DFT (PBEsol) predicts that Zr substituting for Ti (site 2 of 3) in Ti3VO6 [Pm] (1 in 9) has a lattice constant a of 4.974 Å, a lattice constant b of 2.952 Å, a lattice constant c of 7.414 Å, a mean distance from the doped site to its 6 nearest neighbours of 2.134 Å and a change in volume per atom of 2.503 %.